formula  case  functional  remark  initial-state O 1s core-level shift (CLS) from the mean O binding energy in the defect-free film [eV]  O 1s binding energy shift in the initial-state approximation, relative to the same atom without the defect [eV]
amorphous InGaZnO4 (cooled at 3 K/ps)  O atom (bonded to 1 In and 2 Ga; 3.37 Å from the defect) at interstitial H (charge +1; as a hydroxyl; nearest metals Ga at 2.4 Å, Zn at 2.5 Å, In at 2.9 Å, Zn at 3.0 Å and Ga at 3.3 Å)  r2SCAN  not checked against measurements; a learned potential made the glass; without the cell's charged background, about 0.2 eV higher per unit of positive charge; with the core hole its sign may differ  -0.07  0.00
amorphous multicomponent oxide with In, Ga and Zn cations in a mole ratio of 1:3:6  O atom (bonded to 4 Zn; 3.11 Å from the defect) at an O vacancy (charge 0; the missing O was bonded to 1 In, 1 Ga and 2 Zn; nearest metals Zn at 1.6 Å, Zn at 1.7 Å, In at 2.2 Å, Ga at 2.4 Å and Zn at 2.8 Å)  r2SCAN  not checked against measurements; a learned potential made the glass; with the core hole its sign may differ  0.08  -0.19
amorphous In-Zn oxide (In:Zn = 1:2)  O atom (bonded to 1 In and 2 Zn; 2.73 Å from the defect) at an O vacancy holding two H (charge 0; as two H on metals; the missing O was bonded to 2 In and 2 Zn; nearest metals Zn at 1.9 Å, In at 2.4 Å, Zn at 2.6 Å, In at 2.8 Å and Zn at 3.0 Å)  r2SCAN  not checked against measurements; a learned potential made the glass; with the core hole its sign may differ  -0.25  -0.24
amorphous multicomponent oxide with In, Ga and Zn cations in a mole ratio of 10:1:1  O atom (bonded to 4 In; 3.97 Å from the defect) at interstitial H (charge -1; as H on metal; nearest metals In at 1.8 Å, Zn at 2.2 Å, In at 2.8 Å, In at 3.2 Å and In at 3.2 Å)  r2SCAN  not checked against measurements; a learned potential made the glass; usually not the lowest form at this charge; includes a lasting rearrangement of the glass; without the cell's charged background, about 0.2 eV higher per unit of positive charge; with the core hole its sign may differ  -0.22  -0.09
amorphous indium-zinc oxide (5:1 In:Zn)  O atom (bonded to 1 In and 3 Zn; 2.89 Å from the defect) at an O vacancy holding two H (charge +2; as one H on metal and a hydroxyl; the missing O was bonded to 2 In and 1 Zn; nearest metals Zn at 1.8 Å, In at 2.2 Å, In at 2.5 Å, In at 3.4 Å and In at 3.4 Å)  r2SCAN  not checked against measurements; a learned potential made the glass; without the cell's charged background, about 0.2 eV higher per unit of positive charge; with the core hole its sign may differ  0.45  0.17
amorphous indium-gallium oxide (3:1 In:Ga)  O atom (bonded to 3 In and 1 Ga; 3.10 Å from the defect) at interstitial H (charge -1; as a hydroxyl; nearest metals Ga at 2.3 Å, In at 2.7 Å, In at 2.8 Å, In at 2.9 Å and In at 3.1 Å)  r2SCAN  not checked against measurements; a learned potential made the glass; metals trap two of the electrons, and in HSE06 such forms are almost never as stable as charge +1; includes a lasting rearrangement of the glass; without the cell's charged background, about 0.2 eV higher per unit of positive charge; with the core hole its sign may differ  0.37  0.00
a-Ga2O3  O atom (bonded to 3 Ga; 2.70 Å from the defect) (the lower in shift of 2 such) at interstitial H (charge -1; as H on metal; nearest metals Ga at 1.6 Å, Ga at 2.0 Å, Ga at 2.7 Å, Ga at 2.9 Å and Ga at 2.9 Å)  r2SCAN  not checked against measurements; a learned potential made the glass; usually not the lowest form at this charge; without the cell's charged background, about 0.2 eV higher per unit of positive charge; with the core hole its sign may differ  -0.45  -0.11
amorphous In-Zn oxide (In:Zn = 1:5)  O atom (bonded to 4 Zn; 3.51 Å from the defect) at an O vacancy holding one H (charge +1; as H on metal; the missing O was bonded to 1 In and 3 Zn; nearest metals In at 2.0 Å, Zn at 2.1 Å, Zn at 2.3 Å, Zn at 3.1 Å and Zn at 3.2 Å)  r2SCAN  not checked against measurements; a learned potential made the glass; without the cell's charged background, about 0.2 eV higher per unit of positive charge; with the core hole its sign may differ  0.23  0.15
amorphous indium-gallium oxide (1:5 In:Ga)  O atom (bonded to 2 In and 2 Ga; 3.99 Å from the defect) at an O vacancy (charge 0; the missing O was bonded to 3 Ga; nearest metals Ga at 1.9 Å, Ga at 2.2 Å, Ga at 2.4 Å, Ga at 2.6 Å and Ga at 3.9 Å)  r2SCAN  not checked against measurements; a learned potential made the glass; with the core hole its sign may differ  -0.30  0.31
amorphous In-Ga oxide (In:Ga = 2:1)  O atom (bonded to 2 In and 1 Ga; 2.98 Å from the defect) at an O vacancy holding one H (charge +1; as H on metal; the missing O was bonded to 1 In and 2 Ga; nearest metals Ga at 1.9 Å, Ga at 2.5 Å, In at 2.6 Å, In at 2.9 Å and Ga at 3.6 Å)  r2SCAN  not checked against measurements; a learned potential made the glass; without the cell's charged background, about 0.2 eV higher per unit of positive charge; with the core hole its sign may differ  -0.04  -0.05
amorphous In-Ga-Zn oxide (In:Ga:Zn = 1:4:1)  O atom (bonded to 1 In and 2 Ga; 3.76 Å from the defect) at interstitial H (charge +1; as a hydroxyl; nearest metals Ga at 2.4 Å, Ga at 2.4 Å, Ga at 2.8 Å, Zn at 2.9 Å and Ga at 3.0 Å)  r2SCAN  not checked against measurements; a learned potential made the glass; without the cell's charged background, about 0.2 eV higher per unit of positive charge; with the core hole its sign may differ  -0.44  0.03
amorphous multicomponent oxide with In, Ga and Zn cations in a mole ratio of 2:1:2  O atom (bonded to 1 In, 1 Ga and 2 Zn; 2.97 Å from the defect) at an O vacancy holding two H (charge 0; as two H on metals; the missing O was bonded to 2 In and 1 Zn; nearest metals Zn at 2.0 Å, In at 2.1 Å, Zn at 2.9 Å, In at 3.1 Å and Zn at 3.4 Å)  r2SCAN  not checked against measurements; a learned potential made the glass; includes a lasting rearrangement of the glass; with the core hole its sign may differ  0.10  -0.31
amorphous gallium-zinc oxide (5:1 Ga:Zn)  O atom (bonded to 3 Ga; 2.66 Å from the defect) at an O vacancy holding two H (charge 0; as two H on metals; the missing O was bonded to 2 Ga and 1 Zn; nearest metals Ga at 1.7 Å, Ga at 1.9 Å, Zn at 2.0 Å, Ga at 3.0 Å and Ga at 3.2 Å)  r2SCAN  not checked against measurements; a learned potential made the glass; with the core hole its sign may differ  0.41  -0.28
amorphous indium-gallium oxide (1:2 In:Ga)  O atom (bonded to 3 Ga; 3.47 Å from the defect) at an O vacancy holding one H (charge +1; as H on metal; the missing O was bonded to 1 In and 3 Ga; nearest metals Ga at 1.9 Å, Ga at 1.9 Å, Ga at 2.4 Å, In at 2.7 Å and Ga at 3.2 Å)  r2SCAN  not checked against measurements; a learned potential made the glass; without the cell's charged background, about 0.2 eV higher per unit of positive charge; with the core hole its sign may differ  0.25  0.03
amorphous multicomponent oxide with In, Ga and Zn cations in a mole ratio of 2:3:1  O atom (bonded to 2 Ga and 1 Zn; 2.74 Å from the defect) at an O vacancy holding one H (charge +1; as H on metal; the missing O was bonded to 2 Ga and 1 Zn; nearest metals Ga at 1.7 Å, Zn at 2.2 Å, Ga at 2.2 Å, Zn at 2.8 Å and Ga at 3.2 Å)  r2SCAN  not checked against measurements; a learned potential made the glass; includes a lasting rearrangement of the glass; without the cell's charged background, about 0.2 eV higher per unit of positive charge; with the core hole its sign may differ  0.15  0.29
amorphous gallium-zinc oxide (1:1 Ga:Zn)  O atom (bonded to 1 Ga and 3 Zn; 3.63 Å from the defect) at interstitial H (charge +1; as a hydroxyl; nearest metals Ga at 2.4 Å, Zn at 2.4 Å, Ga at 2.7 Å, Ga at 2.7 Å and Zn at 2.9 Å)  r2SCAN  not checked against measurements; a learned potential made the glass; includes a lasting rearrangement of the glass; without the cell's charged background, about 0.2 eV higher per unit of positive charge; with the core hole its sign may differ  0.35  0.04